Simulation summary

At the PBE+D3(BJ) level, the (010) surface of InGa2Al2As5 (Cm) (4.1 Å film) shows an IP of 5.4 eV. At the r2SCAN+rVV10 level, Ta substituting for W in WMoO6 (P4mm) (1 in 4) (remark: doubtful: it includes the strain energy of another functional's geometry) shows a substitution energy of -0.9 eV.